Simulation summary

In7AlAs8 in Amm2; PET-MAD-S 1.6 (machine-learned potential); formation energy from the elements: -0.40 eV atom⁻¹
HfZrTi2Ni2Ru2 in P-4m2; GGA-PBEsol; formation energy from the elements: -0.48 eV atom⁻¹
MnRu4Si3 in I4/mmm; HSE; formation energy from the elements: -0.74 eV atom⁻¹
MnTe2 in R-3m; r2SCAN+rVV10; formation energy from the elements: -0.41 eV atom⁻¹ [experiment: MnTe2 (Pa-3): formation enthalpy = -125.6 kJ/mol, or -0.4339 eV/atom]